Crystal & Symmetry & Method & Modulus of elasticity in shear [GPa] & E-modulus [GPa] & lab value \\
\hline
potassium bromide & Pm-3m & r²SCAN & 10 & 26 & KBr (Fm-3m): shear modulus 8 GPa (polycrystal, 97% dense); KBr (cubic, Fm-3m): Young's modulus 26.9 GPa (single crystal) \\
Sc6Ga2O & Fm-3m & r²SCAN & 43 & 111 & - \\